When the etch step *AlF2 + *O + HF(g) + HF(g) → *AlF2-F + *O-H + HF(g) (HF splitting its H-F bond over AlF2 and O, with a second HF as the proton's relay) on fluorinated α-Al2O3(0001) slab with a terminal F density of 5.1 nm⁻² and a bridging F density of 5.1 nm⁻² (supercell cross-section 1.37 nm²) is calculated with rev-vdW-DF2//r²SCAN+rVV10 (remark: not checked against measurements; other bonds change too; the product isn't quite the equation's), the E_rxn (non-interacting products minus non-interacting reactants) is -0.29 eV and the E(adsorbed products) − E(separated reactants) is -0.86 eV.
When the reaction of WF6(g) with 3 H2O(g) to give W(s), 3/2 O2(g) and 6 HF(g) is calculated with RPBE//rev-vdW-DF2 (remark: this method missed its lab check, putting depositions too far uphill), the ΔE_el for the reaction is 9.56 eV, the ΔG at 200 °C with each gas at 1 bar is 7.05 eV, the ΔG at 300 °C with each gas at 1 bar is 6.57 eV and the ΔG at 400 °C with each gas at 1 bar is 6.08 eV.
We ran HSE06 on N on O's site near the interface of amorphous Al2O3 on amorphous InGa3Zn2O8 (5.2 Å into the amorphous Al2O3 from interface 1, at a site bonded to 4 Al) (remark: one site in one model) and found that its total spin magnetization in charge state +1 is 0.00 μB, its d(N–O), shortest bond of the N atom, q = +1 is 1.560 Å and its IAO-based partial atomic charge on N at total charge +1 is -0.64 e.
When a short-circuited capacitor of tetragonal P4mm PbZr0.5Ti0.5O3(001) with Ir-terminated IrAl(001) electrodes (16 cation planes thick, ending in (Zr,Ti)O2 below and PbO above, ordered alloy, CsCl-type IrAl strained to fit the film, abrupt single-domain model, polarized away from the top interface, at the interface that the polarization points toward) is calculated with r²SCAN+rVV10 (remark: not checked against measurements; the electrode is strained by up to 5.7%), the area-normalised count of contacts from film zirconium to electrode iridium is 12.6 per nm², the minimum d(Zr–Ir) across the interface (film Zr, electrode Ir) is 2.75 Å, the average Zr(film)–Ir(electrode) contact distance is 2.76 Å, the area-normalised count of contacts from film zirconium to electrode aluminum is 3.1 per nm², the minimum d(Zr–Al) across the interface (film Zr, electrode Al) is 3.35 Å and the average Zr(film)–Al(electrode) contact distance is 3.35 Å.